First-principles data

CuBe₃S₄ [I4̄2m], (102) surface plane by r²SCAN (remark: on (102), with the saddle 0.38 eV below the gas) -> barrier to splitting gaseous H2O in r2SCAN 0.00 eV